Calculated properties

hybrid DFT (HSE06) gives the molybdenum–phosphorus complex (MoW–PSe) in 2H-tungsten diselenide (2H polytype, at the measured lattice, charge -1, Cs symmetry) a mean distance from P to 2 W neighbours (for the defect's P) of 2.428 Å.